According to r2SCAN, orthorhombic ScHfGe4 (Amm2, no. 38) has a V/N of 18.1 Å³ per atom.
At the r2SCAN level, tetragonal La4ON2 (I4/mmm, no. 139) shows a magnetization M of 0.00 μB/atom.
According to DD-RSH-CAM with spin-orbit coupling, AgCd2AlTe4 (I-42m) has a calculated DD-RSH-CAM direct–fundamental gap difference E_g,dir − E_g of 0.00 eV.
According to r2SCAN, rhombohedral Ba2N (R-3m, no. 166) has a phonon-limited resistivity along the most conductive direction at 300 K of 48.68 μΩ·cm.
According to r2SCAN+U, LiNi3O4 (C2/m) has an enthalpy of formation of -1.37 eV atom⁻¹.
According to r2SCAN, rhombohedral Y2Fe3Al(0001) surface (R-3m, no. 166) has a specific surface energy of 1.54 J/m^2.
At the r2SCAN+U level, triclinic Fe9Ga2O12 (P-1, no. 2) shows an enthalpy of formation of -1.56 eV atom⁻¹.
According to r2SCAN+U, trigonal FeAlTeO6(0001) surface (P-31c, no. 163) has a specific surface energy of 1.15 J/m^2.